Computed values

compound	symmetry	functional	remark	highest optical phonon frequency at Γ [cm-1]
CuK4O2STl	P4/mmm, No. 123	r2SCAN	without LO-TO splitting	620
BFTe	Amm2, No. 38	r2SCAN+D3(BJ)	without LO-TO splitting	1305